Computed values

triclinic GaInSbAs (P1)
functional: SevenNet-l3i5 (machine-learned potential)
volume: 29.7 A^3/atom

orthorhombic HfSnO₄ (Cmmm)
functional: vdW-DF2
volume: 13.2 A^3/atom